Simulation summary

FeCaSrRaS$_{6}$ (space group F$\bar{4}$3m, cubic), spin polarisation off by optB88-vdW -> DOS near E$_{F}$ (about ±0.4 eV) 1.192 states/eV per atom
SnTiSe4 (space group C2) by r2SCAN -> DOS near E$_{F}$ (about ±0.4 eV) 0.233 states/eV per atom
Sn$_{3}$Bi$_{2}$Sb$_{6}$ (space group R3m, rhombohedral), at p = 1 GPa by PBEsol -> DOS near E$_{F}$ (about ±0.4 eV) 0.411 states/eV per atom
WNb$_{3}$Si$_{2}$C$_{6}$ (space group P3m1, trigonal) by LDA -> DOS near E$_{F}$ (about ±0.4 eV) 0.458 states/eV per atom
CrAs$_{2}$ (space group Pnnm, orthorhombic), collinear uudd ordering by PBEsol -> DOS near E$_{F}$ (about ±0.4 eV) 0.503 states/eV per atom, maximum spin magnetic moment on a single atom 1.837 μ_B, magnetic energy difference ΔE vs. the FM-start calculation 38.96 meV per Cr atom
Sr2HfNiO6 (space group P4/mmm, tetragonal), P4/mmm atomic arrangement with 33% mixed pairs by MGGAC -> DOS near E$_{F}$ (about ±0.4 eV) 0.388 states/eV per atom, maximum spin magnetic moment on a single atom 0.798 μ_B
MoZrTi$_{2}$Te$_{8}$ (space group P2/m, monoclinic) by HSE06 -> DOS near E$_{F}$ (about ±0.4 eV) 0.254 states/eV per atom, spin polarization ratio near the Fermi energy 28.10 %, maximum spin magnetic moment on a single atom 2.236 μ_B
Fe$_{7}$MnB$_{8}$ (space group Cm, monoclinic) by r2SCAN -> DOS near E$_{F}$ (about ±0.4 eV) 0.461 states/eV per atom, spin polarization ratio near the Fermi energy -32.50 %, maximum spin magnetic moment on a single atom 2.479 μ_B
Ti2RhNiAg2Al2 (space group P-4m2) by rev-vdW-DF2 -> DOS near E$_{F}$ (about ±0.4 eV) 0.657 states/eV per atom
AlIn$_{5}$P$_{3}$Sb$_{3}$ (space group Amm2, orthorhombic) by HSE06 -> DOS near E$_{F}$ (about ±0.4 eV) 0.292 states/eV per atom
Y$_{3}$LaSi$_{4}$ (space group Cm, monoclinic), Cm ordering, 44% unlike pairs by r2SCAN -> DOS near E$_{F}$ (about ±0.4 eV) 0.572 states/eV per atom, configurational energy relative to the ordered Amm2 structure containing 39% unlike pairs -8.044 meV/atom
Sn3Si3C4Ge2 (space group Cm), -1.6% biaxial strain in the (001) plane by PBEsol -> DOS near E$_{F}$ (about ±0.4 eV) 0.203 states/eV per atom, E$_{strain}$ 5.154 meV/atom, mean in-plane stress σ$_{∥}$ (positive = tensile) -2.914 GPa
Co$_{6}$UGe$_{6}$ (space group P6/mmm, hexagonal) by HSE06 -> DOS near E$_{F}$ (about ±0.4 eV) 0.259 states/eV per atom, spin polarization ratio near the Fermi energy -12.63 %, maximum spin magnetic moment on a single atom 1.825 μ_B
SnRh$_{10}$Ge$_{5}$ (space group Pm, monoclinic), +1.5% isotropic strain within the (001) plane by HSE06 -> DOS near E$_{F}$ (about ±0.4 eV) 0.381 states/eV per atom
Pd$_{18}$Ta$_{2}$InCd$_{3}$ (space group I4mm, tetragonal) by r2SCAN+SOC -> DOS near E$_{F}$ (about ±0.4 eV) 0.580 states/eV per atom
ZrHf$_{4}$Se$_{5}$Te$_{5}$ (space group P3m1, trigonal) by r2SCAN+rVV10 -> DOS near E$_{F}$ (about ±0.4 eV) 0.198 states/eV per atom